Simulation summary

At the r2SCAN+rVV10 level, Tl3Cr2PuSe6 (space group C2/m, #12) shows an average Tl Bader charge of 0.54 e, an average Cr Bader charge of 1.25 e, an average Pu Bader charge of 1.69 e and an average Se Bader charge of -0.97 e.